Si₃Ge₂Sn (space group P3m1, #156); DFT-PBE; formation energy 0.1 eV per atom
HfS₂, V_Hf× center in a sheet, supercell size: 36 atoms, chemical potential limit: Hf-rich; DFT-PBEsol; formation enthalpy 6.6 eV
TiTaCN (space group R3m, #160), Se_C center, 1 out of 7; DFT-PBEsol; electronic density of states near the Fermi level (within about 0.4 eV) 0.390 states/eV per atom
corundum-type In₂O₃ (space group R3̄c, #167), V_In× center, supercell size: 30 atoms; PBE0; theoretical largest energy gap near the Fermi level 1.229 eV; theoretical electronic gap between occupied and empty levels 0.000 eV; total magnetic moment per cell 3 Bohr magnetons; largest single-site spin moment (m_max) 0.567 Bohr magnetons; vs experimental value: undoped In2O3 (corundum (α), R-3c): optical gap = 3.7 eV
TiRuGe (space group P4/nmm, #129); DFT-PBE; electronic density of states near the Fermi level (within about 0.2 eV) 0.446 states/eV per atom
Pd2GeSi (space group Pmc21), (010) surface, 12.5 Å film; PET-OMAD-S (machine-learned potential); surface energy σ 1.7 J/m^2
TaVO₅ (space group P2₁/m, #11); DFT-PBE (remark: doubtful: it includes the strain energy of another functional's geometry); formation energy -2.5 eV per atom
BiSbSe₃ (space group R3m, #160), 2D form, 1 layer thick; MS2 (remark: doubtful); electron affinity 4.8 eV
NaBiF₆ (space group Fm3̄m, #225), V_Na× center, supercell size: 32 atoms; vdW-DF (remark: doubtful); total magnetic moment per cell 0.996 Bohr magnetons
ordered AlP₀.₃₇₅As₀.₆₂₅ (space group Pm, #6), V_As× center (site 2 of 5), supercell size: 32 atoms; DFT-r2SCAN; mean radial displacement of the defect's first coordination shell (positive outward) -0.173 Å; largest displacement of a host atom 0.331 Å
cubic SrSi₂, (001) surface plane, film thickness 4.9 Å; DFT-PBEsol; mean nearest-neighbour (NN) spacing 2.602 Å; slab thickness d between the centres of the outermost atoms 3.495 Å; smallest interatomic separation 2.323 Å
TiAsCl (space group P3m1), V substituting for Ti, under -1% of biaxial strain in the (0001) plane, 1 in 9; MACE-MPA-0 (machine-learned potential) (remark: doubtful: it includes the strain energy of another functional's geometry); ΔE_sub 1.0 eV